Crystal & Space group & Case & Method & Remark & Result \\
\hline
reaction of HCl with Ge(OH)F$_{2}$–OSiH$_{3}$ (model compound for oxidized SiGe) that cleaves the Ge–O linkage in aqueous solution & - & 3 more waters included explicitly, 1 mol dm⁻³ etchant with its components already associated, proceeds associatively, not by the lowest path found & r²SCAN-D4/SMD//B3LYP-D4 & this method missed its lab check & Gibbs free energy of activation ΔG‡ at 25 °C for the greatest climb from the reactants or any previously reached minimum 51.5 kJ mol⁻¹ \\
Ag & Fm-3m & free-standing 0.71 nm thick (111) film, 3 atomic layers, with 6.9 N atoms/nm² adsorbed in an ordered layer on the top face, 300 K, current along [10-1], by projection on atomic spheres & r2SCAN & magnetic here, unlike the bulk, perhaps spuriously; the adsorbed layer is unstable against desorbing as molecules & proportion of the total ballistic conductance G$_{bal}$ in the nitrogen adlayer 19.1 %; ballistic conductance projected onto layer 1 from the top, normalized to the total 22.5 %; ballistic conductance projected onto layer 2 from the top, normalized to the total 27.4 %; ballistic conductance projected onto layer 3 from the top, normalized to the total 31.0 % \\
the reaction Zn(Me-amd)(C2H5)* → Zn(C2H5)* + Me-amd* on Co(0001) & - & Me-amd: N,N'-dimethylacetamidinate & harmonic transition-state theory on rev-vdW-DF2 & this method missed its lab check on barriers; no saddle, as the path falls straight to the products; a reactant or product has no intact minimum & log10(k$_{rev}$/s⁻¹) at 300 °C, per site at unit coverages 7.2 \\
CHOH/Ir(111) with 3.1 acac nm⁻² preadsorbed & - & 1.61 nm² cell, acac: acetylacetonate & rev-vdW-DF2 & this method missed its lab check on clean surfaces; the layer rearranges into a lower form than its reference; the layer has a lower arrangement that the search missed; the search may have missed a lower arrangement of the layer; the clean surface's cell may differ in width & change in E$_{ads}$ with respect to the pristine surface (positive = less strongly bound) 0.97 eV \\